DFT results

Sr(Hf)-Nb(Hf) in monoclinic hafnium oxide in P21/c (charge -2, spin 1/2, about C1 symmetry, nucleus: O with 1 Nb at 2.04 Å and 2 Hf at 2.06 to 2.12 Å, 2.04 Å from the atom with the most spin) was studied in r2SCAN on HSE06 geometries (remark: in a test radical the isotropic part was over 25% off the all-electron value), where its isotropic ¹⁷O hyperfine coupling a equals -0.82 MHz and its axial ¹⁷O hyperfine coupling b (A∥ = a + 2b) equals -3.56 MHz.